First-principles data

Within r2SCAN+rVV10, CsCd2ScBr8 in C2/m is found to have a volume of 33.7 Å³/atom.
Within r2SCAN+U, Ca2AgCuF8 in P-1 is found to have a volume of 13.2 Å³/atom.
C20H14Co in P-1 was studied in r2SCAN+rVV10, where its volume equals 9.1 Å³/atom.
Th4AsSe2S in P2/m was studied in r2SCAN+rVV10, where its volume equals 25.6 Å³/atom.
Within DFT (r2SCAN), Ca2PuHfN4 in P2/m is found to have a volume of 14.0 Å³/atom.
Within r2SCAN+rVV10, HgCdPBr in Pmma is found to have a volume of 28.9 Å³/atom.
Zn2Ni3SbO8 in R-3m was studied in r2SCAN+U, where its volume equals 10.7 Å³/atom.
Within DFT (r2SCAN), ZrPd6Bi in P4/mmm is found to have a volume of 16.6 Å³/atom.
HfTa2Sb in Cmcm was studied in DFT (r2SCAN), where its volume equals 19.9 Å³/atom.
Ba4YPd3O12 in R-3m was studied in DFT (r2SCAN), where its volume equals 14.8 Å³/atom.
Within DFT (r2SCAN), Ca4Zn2Ga in R-3m is found to have a volume of 27.8 Å³/atom.
SrCa2La in R-3m was studied in DFT (r2SCAN), where its volume equals 44.9 Å³/atom.
K2PbNb2O7 in I4/mmm was studied in DFT (r2SCAN), where its volume equals 14.5 Å³/atom.
Y2Mg2Ru in I4/mmm was studied in DFT (r2SCAN), where its volume equals 23.9 Å³/atom.
Cs2LiCrI6 in P-3m1 was studied in r2SCAN+U+rVV10, where its volume equals 38.3 Å³/atom.
Gd6AmO12 in R-3 was studied in DFT (r2SCAN), where its volume equals 14.6 Å³/atom.
Within r2SCAN+rVV10, Hg3PaSe2Br6 in C2/m is found to have a volume of 33.4 Å³/atom.
Y2Al2Ge in Cmcm was studied in DFT (r2SCAN), where its volume equals 22.4 Å³/atom.
Within DFT (r2SCAN), Y3NpPu2N6 in C2/m is found to have a volume of 14.9 Å³/atom.
Within DFT (r2SCAN), LaAlV2O8 in P-3m1 is found to have a volume of 13.6 Å³/atom.
Within DFT (r2SCAN), ThSn2O6 in C2/m is found to have a volume of 14.5 Å³/atom.
RbTlNpBr6 in P-31c was studied in r2SCAN+rVV10, where its volume equals 39.1 Å³/atom.
Within DFT (r2SCAN), YPdGe2 in R-3m is found to have a volume of 19.2 Å³/atom.
Within DFT (r2SCAN), K2BO2(OH) in Pnma is found to have a volume of 14.2 Å³/atom.
Within DFT (r2SCAN), NbFeCoIr in Pmmm is found to have a volume of 13.5 Å³/atom.
Na3Bi2ScTe6 in C2/m was studied in r2SCAN+rVV10, where its volume equals 31.1 Å³/atom.
Within DFT (r2SCAN), GaSnO2 in R-3m is found to have a volume of 13.3 Å³/atom.
HfZrMnCo in F-43m was studied in DFT (r2SCAN), where its volume equals 15.8 Å³/atom.
Within r2SCAN+rVV10, Li3NdPm2Te6 in C2/m is found to have a volume of 29.9 Å³/atom.
Within DFT (r2SCAN), Ce3PuN6 in P-1 is found to have a volume of 16.0 Å³/atom.
Sc3RuAl3Sn2 in P-62m was studied in DFT (r2SCAN), where its volume equals 19.6 Å³/atom.
MgPuO4 in P21/c was studied in DFT (r2SCAN), where its volume equals 12.8 Å³/atom.